Simulation summary

Task: estimate the r2SCAN meta-GGA result for the fcc Cu(001) / fcc Ir(001) junction (listed from the bottom up, coherent, strained by up to 3.8%, close-packed rows parallel) (remark: an idealized interface).
Answer: lower copper net Bader charge per unit area 2.2 e/nm² and areal Bader charge density of the top Ir -2.2 e/nm²

Task: estimate the r2SCAN meta-GGA result for fcc copper(111) / fcc rhodium(111) (sequence from the lowest layer up, 16:13 near-coincidence of surface cells, strains within 2.2%, 14° rotation between one crystal's close-packed rows and the next's) (remark: an idealized interface).
Answer: lower copper net Bader charge per unit area 1.1 e/nm² and areal Bader charge density of the top Rh -1.1 e/nm²

Q: What does r2SCAN meta-GGA give for the fcc Cu(111) / Lu-terminated CrB-type LuSi(010) junction (listed from the bottom up, matched at 6:2 surface cells, strained by up to 3%, close-packed rows parallel) (remark: an idealized interface)?
A: The lower copper net Bader charge per unit area is -3.5 e/nm² and the Bader net charge per unit area, upper LuSi is 3.5 e/nm².

Task: estimate the r2SCAN meta-GGA result for the fcc copper (111) junction with a 11-atomic-plane Ta-terminated rock-salt TaN(111) liner (written from the bottom layer up, lattice-matched with 13:9:13 surface cells, strains up to 1.5%, close-packed rows misoriented by 14° at the lower interface and 14° at the upper, upper lead in the same crystal orientation as the lower) (remark: an idealized interface; a lower structure may exist).
Answer: lower copper net Bader charge per unit area -4.5 e/nm², Bader charge per area on the TaN (positive = electron deficit) 8.9 e/nm² and areal Bader charge density of the top Cu -4.5 e/nm²

Task: estimate the r2SCAN meta-GGA result for the fcc Cu(111) / fluorite AuAl2(110) junction (listed from the bottom up, matched at 14:3 surface cells, strained by up to 1.5%, each crystal's close-packed rows turned from the last one's by 4°) (remark: an idealized interface).
Answer: lower copper net Bader charge per unit area -3.2 e/nm² and Bader net charge per unit area, upper AuAl2 3.2 e/nm²